{"formula": "Ba₂ZnSn₂", "sg": "C2/m", "xc": "r2SCAN", "interband ε2 (0.5 eV)": 10, "interband ε2 (0.75 eV)": 11, "interband ε2 (1 eV)": 12, "interband ε2 (1.25 eV)": 19, "interband ε2 (1.5 eV)": 19, "interband ε2 (2 eV)": 25}
{"formula": "Y₂HfZn₆", "sg": "P6/mmm", "xc": "r2SCAN", "interband ε2 (3 eV)": 6.9, "interband ε2 (5 eV)": 10}
{"formula": "MgInBi", "sg": "Pnma", "xc": "r²SCAN+rVV10", "interband ε2 (3 eV)": 22, "interband ε2 (5 eV)": 3.9}
{"formula": "BaSrAl₂Ge₂", "sg": "P-3m1", "xc": "r2SCAN", "interband ε2 (3 eV)": 14, "interband ε2 (5 eV)": 7.1}
{"formula": "Ca₂Rh₅InAs₂", "sg": "P4/mbm", "xc": "r2SCAN", "interband ε2 (3 eV)": 9.4, "interband ε2 (5 eV)": 6.5}
{"formula": "Y₂TiPd₉", "sg": "P4/mmm", "xc": "r2SCAN", "interband ε2 (0.5 eV)": 16, "interband ε2 (0.75 eV)": 7.3, "interband ε2 (1 eV)": 12, "interband ε2 (1.25 eV)": 14, "interband ε2 (1.5 eV)": 28, "interband ε2 (2 eV)": 26}
{"formula": "Sr₂AlSi", "sg": "Amm2", "xc": "r2SCAN", "interband ε2 (3 eV)": 11, "interband ε2 (5 eV)": 6.0}
{"formula": "CaScZnGa", "sg": "F-43m", "xc": "r2SCAN", "interband ε2 (3 eV)": 14, "interband ε2 (5 eV)": 7.8}
{"formula": "Sc₃Co₂Si₇", "sg": "Cmmm", "xc": "r2SCAN", "interband ε2 (3 eV)": 17, "interband ε2 (5 eV)": 11}
{"formula": "Sr₅InAl₈", "sg": "R-3m", "xc": "r2SCAN", "interband ε2 (0.5 eV)": 43, "interband ε2 (0.75 eV)": 40, "interband ε2 (1 eV)": 43, "interband ε2 (1.25 eV)": 27, "interband ε2 (1.5 eV)": 21, "interband ε2 (2 eV)": 21}
{"formula": "Zr₄Rh₃Ge", "sg": "Pm", "xc": "r2SCAN", "interband ε2 (0.5 eV)": 73, "interband ε2 (0.75 eV)": 53, "interband ε2 (1 eV)": 43, "interband ε2 (1.25 eV)": 36, "interband ε2 (1.5 eV)": 32, "interband ε2 (2 eV)": 24}
{"formula": "Y₂IrIn₈", "sg": "P4/mmm", "xc": "r2SCAN", "interband ε2 (3 eV)": 11, "interband ε2 (5 eV)": 7.0}